Computed values

Nb6 Pt5 Rh1 (Immm)
functional: r2SCAN
formation enthalpy: -0.7 eV per atom

Ni2 Pt6 Zn1 (P42/mnm)
functional: r2SCAN
mean net atomic charge of Ni from Bader analysis: 0.46 e
mean net atomic charge of Pt from Bader analysis: -0.28 e
mean net atomic charge of Zn from Bader analysis: 0.74 e